Simulation summary

ordered Ga0.4Al0.6P0.6As0.4 in R3m | GFN1-xTB (tight binding) (remark: without LO-TO splitting) | maximum zone-center phonon frequency (no LO-TO splitting): 399 cm^-1